Computed values

gas-phase electron-impact dissociative ionization GeCl(OH)$_{3}$ + e⁻ → Cl⁺ + Ge(OH)$_{3}$ + 2e⁻ | B2GP-PLYP-D3(BJ)//ωB97X-D3(BJ) (remark: not checked against measurements) | thermochemical threshold energy at 0 K 16.98 eV